Computed values

DFT-r2SCAN predicts that Au₂NiSn₄ (R3̄m) has a mean Ni Bader volume of 14.1 Å^3, a mean Au Bader volume of 24.4 Å^3 and a mean Sn Bader volume of 22.7 Å^3.